Computed values

We ran r2SCAN meta-GGA on Au4In3Sn3Sb2 in R3m (+0.5% biaxial strain in the (0001) plane) and found that its cell volume per atom is 25 A^3/atom.
We ran DFT (PBEsol) on Pd₂AuBi₄ in R3̄m (P = 1 GPa) and found that its calculated band gap E_g is 0.0 eV.
When CrIr₃ in Pm3̄m (under +2.25% shear between [110] and [001]) is calculated with DFT (PBEsol), the average nearest-neighbour interatomic distance is 2.648 Å, the shortest bond length from Cr to its first coordination sphere is 2.648 Å and the d_max from Cr to its first coordination shell is 2.691 Å.
When Ti₅NbCu₆ in Immm (constrained to the Ti₅NbIr₆ lattice) is calculated with vdW-DF3-opt2, the calculated band gap E_g is 0.0 eV.
We ran r2SCAN+rVV10 on SnZrVTe₆ in Cm and found that its density is 6.362 g/cm^3, its average nearest-neighbour interatomic distance is 2.813 Å, its lattice parameter a is 14.81 Å, its b is 3.948 Å, its lattice constant c is 9.463 Å and its cell angle beta (conventional cell) is 104.5 degrees.
When MgPb₃S₂Se₂ in R3m is calculated with PET-MAD-S 1.6 (machine-learned potential), the E_f is -0.9 eV atom⁻¹.
We ran HSE06 hybrid DFT on Mg₄Nb₂O₉ in P6₃/m and found that its calculated band gap E_g is 5.7 eV.
We ran SevenNet-l3i5 (machine-learned potential) on Hf₂CoPd₃Ge₃ in Amm2 (remark: doubtful: it relaxed to a cell whose proportions differ from the given one's by over 8%) and found that its polycrystalline shear modulus in the Voigt-Reuss-Hill approximation is 31.23 GPa, its aggregate Young's modulus Y (VRH) is 87.70 GPa, its polycrystalline Poisson's ratio ν (Hill average) is 0.404, its polycrystalline longitudinal sound velocity is 4.237 km s⁻¹, its polycrystalline shear wave velocity is 1.698 km s⁻¹ and its θ_D from the mean sound velocity is 226.1 K.
When ZrAgGe in I4/mmm is calculated with WC (remark: doubtful: it includes the strain energy of another functional's geometry), the E_f is -0.6 eV atom⁻¹.
We ran DFT (PBEsol) on BaAl₂ZrO₆ in R3̄ and found that its polycrystalline shear modulus in the Voigt-Reuss-Hill approximation is 54.13 GPa, its aggregate Young's modulus Y (VRH) is 140.0 GPa, its elastic modulus C11 is 264.9 GPa, its elastic modulus C12 is 84.72 GPa and its elastic modulus C13 is 40.55 GPa.
When Rh₃AgCu₂Al₂ in Pmmm (ε_[010] = +1.6%, uniaxial) is calculated with r2SCAN meta-GGA, the cell volume per atom is 13 A^3/atom.
We ran rVV10 on Pt₅PbP in P4/mmm ((110)-plane biaxial strain: +2.4%, cell clamped out of plane) and found that its N(E) within ~0.2 eV of E_F is 0.368 states/eV per atom.
We ran DFT (PBEsol) on Lu2IrCo in P4/mmm (at 2.5 GPa) and found that its ⟨v_F⟩ is 4.602 10⁵ m/s, its DOS spin polarization near E_F is 28.81 % and its largest local magnetic moment (spin contribution) is 0.503 μB.
We ran DFT-LDA on Pb₂RuTaO₆ in P4/mmm (remark: doubtful; without LO-TO splitting) and found that its highest phonon wavenumber at q = 0 (without LO–TO splitting) is 792 cm⁻¹.
We ran DFT-LDA on Sc₂Y₂GaSb₅ in R3̄m and found that its calculated band gap E_g is 0.0 eV.
When Fe₃Co₂ in P3̄m1 is calculated with DFT (PBEsol), the E_f is 0.3 eV atom⁻¹.
We ran evGW@r2SCAN on Sn₂BiNbO₆ in R3 (ε_[112̄0] = +3%, uniaxial) and found that its calculated band gap E_g is 3.5 eV.
We ran HSE06 hybrid DFT on NaBaAgHfS₄ in P4̄2c and found that its onset of the high-absorption region (α ≥ 10/μm) is 3.835 eV, its R(589 nm) is 15.28 %, its real refractive index (589 nm) is 2.284, its extinction coefficient at 589 nm is 0.000, its real refractive index (193 nm) is 2.106 and its extinction coefficient at 193 nm is 1.466.
When Al₇PAs₆ in R3m ((0001)-plane biaxial strain: +2%) is calculated with r2SCAN meta-GGA, the perpendicular strain ε_⊥ along the (0001) normal is -0.917 %.
We ran DD-r2SCANH on SrBi₂TiO₆ in R3 (remark: doubtful: the result may have an error that comes from the set-up or the analysis) and found that its onset of the high-absorption region (α ≥ 10/μm) is 4.454 eV, its R(589 nm) is 15.94 %, its real refractive index (589 nm) is 2.329, its real refractive index (193 nm) is 2.507 and its extinction coefficient at 193 nm is 1.508.
We ran AM05 on TaPd2Al in P63/mmc and found that its calculated band gap E_g is 0.0 eV.
When C₁₄H₁₆Cl₂N₂O₆ in P1̄ ((100)-plane biaxial strain: +2.4%) is calculated with r2SCAN+D3(BJ) (remark: doubtful: the result may have an error that comes from the set-up or the analysis), the directionally averaged hole effective mass (harmonic mean) is 3.844 m_e.
When lead carbonate (PbCO₃) in Pmmn (P = 2 GPa) is calculated with DFT-LDA, the electron band mass is 1.30 m_e.
We ran HSE06 hybrid DFT on RuAsSe in P2₁ and found that its cell volume per atom is 17 A^3/atom.